crystal & space group & system & method & calculated largest gap near E_F [eV] & calculated HOMO-LUMO gap [eV] & experimental value \\
\hline
monoclinic La2S3 & C2/m & neutral S_i defect, 30-atom supercell & Hartree-Fock & 9.115 & 9.115 & undoped La2S3 (phase not stated): band gap 2.8 eV \\